Formula	Space group	Functional	Remark	Result	experiment
Th₄MoRuC₄	#65	r2SCAN	-	density 10.45 g/cc; E$_{hull}$ (compound itself excluded from the hull) 150 meV per atom; crystal binding energy relative to isolated atoms 6.89 eV atom⁻¹; Fermi-level density of states 0.45 per eV per atom	-
SrB4O7	Pmn21	r2SCAN	-	ΔH$_{f}$ -2.8 eV atom⁻¹	formation enthalpy = -3332.6 kJ/mol (orthorhombic, 298 K)
V$_{4}$WRu$_{3}$	Im$\bar{3}$m, No. 229	r2SCAN+rVV10	-	ΔH$_{f}$ -0.3 eV atom⁻¹	-
V2ZnGa4	P4/mbm	r2SCAN+rVV10	-	magnetization M 0.0 Bohr magnetons per atom	-
Ba$_{2}$NbO$_{2}$F$_{5}$	Cc, No. 9	G0W0@r2SCAN	-	minimum direct G0W0 band gap (r2SCAN starting point) 6.49 eV; minimum direct gap minus fundamental gap from G0W0 on top of r2SCAN 0.05 eV	-
LiYZnTe$_{3}$	Cmc2$_{1}$, No. 36	r2SCAN+rVV10	-	density 4.98 g/cc; crystal binding energy relative to isolated atoms 3.66 eV atom⁻¹	-
KHg$_{4}$	I4/mmm, No. 139	r2SCAN	-	magnetization M 0.0 Bohr magnetons per atom	-
Li$_{2}$ZrMoO$_{6}$	R3, No. 146	HSE06	without LO-TO splitting	highest optical phonon frequency at Γ 903 cm^-1	-
ordered HgBr$_{0.5}$Cl$_{0.5}$	Pnma, No. 62	r2SCAN	-	ΔH$_{f}$ -0.6 eV atom⁻¹	-
KZrSe$_{2}$	P6$_{3}$/mmc, No. 194	r2SCAN+rVV10	-	density 4.79 g/cc; E$_{hull}$ (compound itself excluded from the hull) 10 meV per atom; crystal binding energy relative to isolated atoms 4.66 eV atom⁻¹; Fermi-level density of states 0.33 per eV per atom	-
CsPbH	P4/nmm, No. 129	r2SCAN	-	volume per atom 42 Å3/atom	-
rock-salt ytterbium(II) telluride	-	PBEsol	-	mean linear thermal expansion coefficient at room temperature (full QHA, PBEsol) 16.9 10⁻⁶/K; proportion of the expansion from γ > 0 modes offset by γ < 0 modes at room temperature in PBEsol 0.0 %	-